1. Mn4AuZn3 [P4/mmm], +1% uniaxial strain along [100], other dimensions held: GGA-PBE mean nearest-neighbour (NN) spacing 2.655 Å, shortest bond length from Mn to its first coordination sphere 2.628 Å, longest Mn–neighbour distance in the first coordination sphere 3.353 Å
2. InGaTe2, sheet: GGA-PBEsol mean nearest-neighbour (NN) spacing 2.677 Å, out-of-plane distance between the outermost atoms 5.281 Å, cell parameter a 4.162 Å, average of the 3 shortest interatomic distances from the Te site 2.753 Å
3. Ge2Si [P3m1], +1.5% uniaxial strain along [11-20], other dimensions held: GGA-PBEsol mean nearest-neighbour (NN) spacing 2.418 Å, shortest bond length from Si to its first coordination sphere 2.404 Å, longest Si–neighbour distance in the first coordination sphere 2.437 Å
4. GeSi9C2 [P3m1], +2.25% biaxial strain in the (0001) plane, other dimensions held: GGA-PBE mean nearest-neighbour (NN) spacing 2.188 Å, shortest bond length from Ge to its first coordination sphere 2.360 Å, longest Ge–neighbour distance in the first coordination sphere 2.432 Å
5. MoWO6, atomically thin sheet, -1% biaxial strain in its plane: GGA-PBE mean nearest-neighbour (NN) spacing 1.805 Å, out-of-plane distance between the outermost atoms 6.579 Å, shortest bond length from Mo to its first coordination sphere 1.676 Å, longest Mo–neighbour distance in the first coordination sphere 1.676 Å
6. hafnium germanate [Cmmm], +2% biaxial strain in the (001) plane, other dimensions held: LDA mean nearest-neighbour (NN) spacing 1.951 Å, shortest bond length from O to its first coordination sphere 1.920 Å, longest O–neighbour distance in the first coordination sphere 2.118 Å
7. SnTiPb2O6 [I4mm], +1.6% biaxial strain in the (001) plane, other dimensions held: r²SCAN mean nearest-neighbour (NN) spacing 2.097 Å, shortest bond length from O to its first coordination sphere 1.881 Å, longest O–neighbour distance in the first coordination sphere 2.085 Å
8. NbWCN [Pmma], -4.5% biaxial strain in the (001) plane, other dimensions held: r²SCAN mean nearest-neighbour (NN) spacing 2.117 Å, shortest bond length from W to its first coordination sphere 2.108 Å, longest W–neighbour distance in the first coordination sphere 2.146 Å
9. SnZr2HfO8 [C222], on the lattice of HfZr2TiO8: r²SCAN mean nearest-neighbour (NN) spacing 2.031 Å, average of the 6 shortest interatomic distances from the Sn site 2.041 Å
10. lanthanum silver oxysulfide [I-4m2], on the lattice of YAgOS: GGA-PBE mean nearest-neighbour (NN) spacing 2.507 Å, avg. 1NN shell distance (La site) 2.619 Å
11. SnO2 [P42/mnm], on the lattice of BiO2: GGA-PBEsol mean nearest-neighbour (NN) spacing 2.222 Å, average of the 6 shortest interatomic distances from the Sn site 2.233 Å
12. aluminium carbide [R-3m], on the lattice of Ga4C3: GGA-PBEsol mean nearest-neighbour (NN) spacing 2.013 Å, avg. 1NN shell distance (Al site) 2.077 Å